Fe5N (P-6m2, No. 187)
functional: r2SCAN
volume per atom: 11 Å^3/atom

Ni2MoS5 (P2/m)
functional: r2SCAN+rVV10
crystallographic density Dx: 4.62 g/cm^3
energy above the convex hull of competing phases: 84 meV atom⁻¹
cohesive energy: 4.50 eV per atom
DOS at the Fermi level: 0.20 per eV per atom

SrCa2MnAsF5 (P63mc, No. 186)
functional: r2SCAN+U
volume per atom: 17 Å^3/atom

Sr2ZnSiS5 (P21/c, No. 14)
functional: r2SCAN
crystallographic density Dx: 3.37 g/cm^3
energy above the convex hull of competing phases: 50 meV atom⁻¹
cohesive energy: 4.31 eV per atom

CuFe5N4 (P4/mmm, No. 123)
functional: r2SCAN
volume per atom: 10 Å^3/atom

Sr3PbSe4 (Cmcm, No. 63)
functional: r2SCAN+rVV10
volume per atom: 30 Å^3/atom

TaMn (Pm-3m, No. 221), double counting: fixed, bands: pbesol, kelvin: 600
functional: PBEsol+DMFT at 600 K with a fixed double counting
magnetic-ion character at the poorer band edge in DMFT, set to 0 if gapless or if a wide band determines the gap: 0.00 %
site-averaged persistent magnetic moment μ_Mn in DMFT: 0.06 μ_B

AuVSe3 (P21/m, No. 11)
functional: r2SCAN+rVV10
volume per atom: 22 Å^3/atom

Th10Hf5TiO32 (P2)
functional: r2SCAN
volume per atom: 14 Å^3/atom

V3Tc3MnRu (R-3m, No. 166)
functional: r2SCAN
formation energy per atom: -0.3 eV per atom

Sr2Bi2NiMnGe2O12 (Cc)
functional: r2SCAN
net magnetization: 0.2 μB per atom

Mg3RuO5 (C2/m, No. 12)
functional: r2SCAN
volume per atom: 10 Å^3/atom

ScIn3Se6 (P3m1, No. 156)
functional: r2SCAN+rVV10
formation energy per atom: -1.0 eV per atom

NaFeAlH6 (P312, No. 149), (2-1-14) face, no spin
functional: r2SCAN
remark: may be polar
γ_surf: 0.7 J/m^2

MnCo3Ga12 (Amm2, No. 38)
functional: r2SCAN
formation energy per atom: -0.2 eV per atom

La4GdO7 (R-3m, No. 166), (0001) face
functional: r2SCAN
γ_surf: 0.4 J/m^2